At the HSE06 on r2SCAN geometries level, InGaZnO4 (R3m) with Sb on 11.1% of the In sites (1.4×10²¹ cm⁻³) (crystal with Ga and Zn in separate layers, periodic array of neutral dopants, at the undoped r2SCAN lattice, no spin-orbit coupling) (remark: not checked against measurements; one dopant per cell can't show mixed charge states) shows a number of itinerant carriers in the host bands per dopant of 0.00. At the r2SCAN+rVV10 level, Hf(NEtMe)4 adsorbed on bare monoclinic HfO2(-111) (coverage 0.76 per nm², intact) shows a maximum adsorption-induced C–H bond length change of 0.016 Å.